First-principles data

## HgGa$_4$Sb$_4$Te in R3m, No. 160
r2SCAN+rVV10 results
formation enthalpy: -0.19 eV atom⁻¹

## KNbF$_6$ in P4$_2$/mcm, No. 132
r2SCAN results
formation enthalpy: -3.40 eV atom⁻¹

## V$_5$Se$_4$ in C2/m, No. 12
r2SCAN results
formation enthalpy: -0.88 eV atom⁻¹

## Sc$_2$ZrTe$_4$ in C2/m, No. 12
r2SCAN+rVV10 results
formation enthalpy: -1.31 eV atom⁻¹

## La$_6$In$_2$C in Fm-3m, No. 225
r2SCAN results
formation enthalpy: -0.46 eV atom⁻¹

## Ba$_3$La$_4$O$_9$ in R3, No. 146
r2SCAN results
formation enthalpy: -3.29 eV atom⁻¹

## Li$_3$Tl in Fm-3m, No. 225
r2SCAN results
formation enthalpy: -0.26 eV atom⁻¹

## tetragonal PrRu₂Si₂ in I4/mmm
r2SCAN results
formation enthalpy: -0.93 eV atom⁻¹

## chalcopyrite CuAlTe$_2$
r2SCAN results
formation enthalpy: -0.42 eV atom⁻¹

## TaNbO$_2$N$_2$ in C2/m, No. 12
r2SCAN results
formation enthalpy: -2.05 eV atom⁻¹

## ZnMoN2 in P63mc
r2SCAN results
formation enthalpy: -0.43 eV atom⁻¹

## Fe$_3$In in Pmmn, No. 59
r2SCAN results
formation enthalpy: 0.13 eV atom⁻¹

## GeNbTe$_6$ in C2/m, No. 12
r2SCAN results
formation enthalpy: -0.23 eV atom⁻¹

## TiNiAu in I4mm
r2SCAN results
formation enthalpy: -0.47 eV atom⁻¹

## SrMg$_5$Sn$_2$ in Immm, No. 71
r2SCAN results
formation enthalpy: -0.30 eV atom⁻¹

## C14 Ti$_2$Ni$_3$Si
r2SCAN results
formation enthalpy: -0.64 eV atom⁻¹

## La$_2$AlGe$_6$ in P-3m1, No. 164, no spin
r2SCAN results
formation enthalpy: -0.38 eV atom⁻¹

## MnNi$_7$ in Fm-3m, No. 225
r2SCAN results
formation enthalpy: -0.08 eV atom⁻¹

## Lu$_5$Ga$_3$ in P6$_3$/mcm, No. 193
r2SCAN results
formation enthalpy: -0.55 eV atom⁻¹

## Ti2Ge3Si in Pmma
r2SCAN results
formation enthalpy: -0.43 eV atom⁻¹

## HfSn in P213
r2SCAN results
formation enthalpy: -0.29 eV atom⁻¹

## HfMn$_6$Sn$_6$ in P6/mmm, No. 191
r2SCAN results
formation enthalpy: -0.09 eV atom⁻¹

## ZrNbGe in I4/mmm
r2SCAN results
formation enthalpy: -0.78 eV atom⁻¹

## YGa$_3$ in Pm-3m, No. 221
r2SCAN results
formation enthalpy: -0.54 eV atom⁻¹